DFT results

A 2D slab of InGaSSe2 (parallel bilayer, Se-on-Se stacking) was studied in rev-vdW-DF2 (remark: doubtful: the k-mesh, or the interpolation on it, may be too coarse), where its work function equals 4.5 eV.
Within HSEsol, a 2D slab of FeCl2 (two stacked monolayers, same orientation, chlorine above deeper-lying chlorine) (remark: doubtful: this k-mesh is coarse for a metal) is found to have a work function of 5.5 eV.
Within HSE06+D3(BJ), a 2D slab of Ni3GeTe2 (parallel bilayer, Te-on-Te stacking) is found to have a work function of 4.5 eV.
A 2D slab of Ni2AsSe2 (bilayer, 0° twist, Se atop As) was studied in r2SCAN+D3(BJ), where its work function equals 5.4 eV.
Within rVV10, a sheet of MnSeTe (two layers, parallel, Se over Se) (remark: doubtful) is found to have a work function of 4.7 eV.
Within rev-vdW-DF2, a 2D slab of NpO2F2 (remark: doubtful) is found to have a work function of 7.3 eV.
A 2D slab of SnHgSe2 (bilayer, parallel stacking, Se above a hollow site) was studied in DFT (LDA) (remark: doubtful), where its work function equals 4.4 eV.
Within HSE06+D3(BJ), a 2D slab of SnAsSe3 is found to have a work function of 5.2 eV.
A 2D slab of ErHCl (bilayer, 0° twist, Cl atop H) was studied in r2SCAN+D3(BJ) (remark: doubtful), where its work function equals 4.0 eV.
A 2D slab of Ta2CSeTe (bilayer, 0° twist, Te atop C) was studied in DFT (LDA) (remark: doubtful), where its work function equals 5.2 eV.
Within HSE03, a 2D slab of InSb2Se (bilayer, 0° twist, Sb atop Se) (remark: doubtful) is found to have a work function of 5.3 eV.
Within DFT (LDA), a 2D slab of Mn2Ga2Se5 (remark: not the ground state; doubtful) is found to have a work function of 4.4 eV.